4H-carborundum (P63mc), substitutional sulfur on the carbon site paired with substitutional sulfur on the carbon site, 4H polytype, charge +1, Cs symmetry, atom: the defect's S, with 4 Si as neighbours by HSE06 at r2SCAN's lattice → single-atom (Einstein) wavenumber (stiffest axis, with all other atoms held) 418 cm-1
GaN (gallium mononitride), substitutional germanium on the gallium site paired with substitutional fluorine on the nitrogen site, charge +1, Cs symmetry, atom: the defect's F, with 3 Ga as neighbours by HSE06 at r2SCAN's lattice → single-atom (Einstein) wavenumber (stiffest axis, with all other atoms held) 325 cm-1
monoclinic zirconium(IV) oxide (P21/c), zirconium vacancy paired with substitutional chlorine on the oxygen site, charge -1, at a 3-fold site of O, C1 symmetry, atom: the defect's Cl, with 1 O and 2 Zr as neighbours by PBEsol at r2SCAN's lattice → single-atom (Einstein) wavenumber (stiffest axis, with all other atoms held) 425 cm-1
polar orthorhombic hafnium(IV) oxide (Pca21), interstitial hydrogen paired with an oxygen vacancy, charge -3, at a 3-fold site of O, C1 symmetry, atom: the defect's H, with 3 Hf and 2 O as neighbours by DFT-r2SCAN (remark: the structure may be metastable in r2SCAN) → single-atom (Einstein) wavenumber (stiffest axis, with all other atoms held) 1859 cm-1, single-atom (Einstein) wavenumber (middle axis, with all other atoms held) 1174 cm-1, single-atom (Einstein) wavenumber (softest axis, with all other atoms held) 817 cm-1
HfZrO4 (hafnium zirconate) (Pc), substitutional magnesium on the hafnium site, polar orthorhombic phase, Hf and Zr in alternate (001) planes, charge -2, C1 symmetry, atom: the defect's Mg, with 7 O as neighbours by RPBE at r2SCAN's lattice → single-atom (Einstein) wavenumber (stiffest axis, with all other atoms held) 321 cm-1